Task: estimate the PBEsol+DMFT at 600 K with a fixed double counting result for CoPd5Se4 [I222] (double counting: fixed, bands: pbesol, kelvin: 600).
Answer: DMFT magnetic-ion character of the band-edge states (lesser of the two edge values, 0 if there is no gap or a broad band defines it) 0.00 %

Q: What does r²SCAN give for C6 Ti1 (01-15) [R-3m, no. 166]?
A: The γ_surf is 1.04 J m-2.

Task: estimate the r²SCAN result for Al2 B28 Mg1 [P1, no. 1].
Answer: B0 196 GPa

Task: estimate the r²SCAN result for Cr4 Ni3 Si1 V8 [Cmmm, no. 65].
Answer: density ρ 6.86 g cm⁻³, decomposition energy ΔEd (compound minus competing phases) 62 meV/atom, cohesive energy (E_coh) 4.53 eV per atom and DOS at the Fermi level 1.00 per eV per atom

Q: What does r2SCAN+rVV10 give for Ir1 Pd1 S5 Zn2 [Pm, no. 6]?
A: The density ρ is 5.94 g cm⁻³, the decomposition energy ΔEd (compound minus competing phases) is 87 meV/atom, the cohesive energy (E_coh) is 4.05 eV per atom and the DOS at the Fermi level is 0.14 per eV per atom.

Task: estimate the r²SCAN result for Rh1 Sb1 Sc2 (111) [Fm-3m, no. 225] (remark: perhaps lowered by a distortion).
Answer: γ_surf 0.49 J m-2

Task: estimate the r²SCAN result for PtTiO4 [P21/c] (no spin).
Answer: calculated smallest direct gap 1.47 eV

Task: estimate the r²SCAN result for B6 Ga1 Ti4 [Pmmm, no. 47].
Answer: volume per atom 9.7 Å^3/atom

Q: What does r²SCAN give for Co3 Ir1 Mn2 [P3m1, no. 156]?
A: The density ρ is 10.49 g cm⁻³, the decomposition energy ΔEd (compound minus competing phases) is 156 meV/atom, the cohesive energy (E_coh) is 4.70 eV per atom and the DOS at the Fermi level is 0.52 per eV per atom.

Task: estimate the r²SCAN result for Co5 Pd3 [P4/mmm, no. 123] (remark: the magnetic order is undecided).
Answer: max. atomic moment 2.29 μ_B and magnetization 1.23 T

Q: What does r2SCAN+rVV10 give for Bi2 La1 O6 Sc1 [P4/mmm, no. 123]?
A: The volume per atom is 15.1 Å^3/atom.

Q: What does diffusion Monte Carlo on cohesion (with LDA's fixed nodes) give for Sr3Al2O6 [I4/mmm]?
A: The DMC atomization energy per atom is 5.84 eV per atom.

Task: estimate the r2SCAN+rVV10 result for Au1 Ba1 Se2 Te1 Y1 [C2/m, no. 12].
Answer: density ρ 6.78 g cm⁻³ and cohesive energy (E_coh) 4.68 eV per atom

Q: What does r²SCAN give for Li6Nb4Mn5H30 [I-4]?
A: The B0 is 101 GPa.

Task: estimate the r2SCAN+rVV10 result for Bi8 Te7 [C2/m, no. 12].
Answer: density ρ 8.13 g cm⁻³, cohesive energy (E_coh) 2.73 eV per atom and DOS at the Fermi level 0.045 per eV per atom

Q: What does r²SCAN give for Cr2SnGe [P-3m1]?
A: The net magnetic moment μ is 0.00 Bohr magnetons per atom.

Task: estimate the r²SCAN result for Fe3 Ge2 Mn2 Ni1 [P-4m2, no. 115].
Answer: max. atomic moment 3.51 μ_B, magnetization 0.24 T, absolute value of the spin polarization at EF 12 % and min(E_non-FM) − EFM -10.8 meV per magnetic atom

Q: What does r²SCAN give for Ge1 Mn6 Nb6 Si3 Zn2 (20-21) [P-6, no. 174]?
A: The γ_surf is 2.25 J m-2.

Task: estimate the r2SCAN+rVV10 result for In1 Pa2 S6 (21-30) [P-3, no. 147].
Answer: electron work function 5.13 eV

Q: What does HSE give for Mg4(BH4)(BO3)2F [P21/c]?
A: The calculated smallest direct gap is 5.67 eV.

Task: estimate the r2SCAN+U result for O4 Ru1 Ti1 [P-42₁m, no. 113].
Answer: altermagnetic (AM) stabilisation energy ΔE = min(E_non-AM) − min(EAM) -1.2 meV per magnetic atom

Q: What does HSE give for NaLa2RuO6 [P21/c]?
A: The calculated smallest direct gap is 2.82 eV.

Task: estimate the r2SCAN+U result for Cu3Ni2Re2O12 [Pn-3].
Answer: density ρ 7.22 g cm⁻³ and decomposition energy ΔEd (compound minus competing phases) 68 meV/atom

Task: estimate the r2SCANh result for La5Ti4RuO18 [R3].
Answer: formation energy from the elements -3.33 eV per atom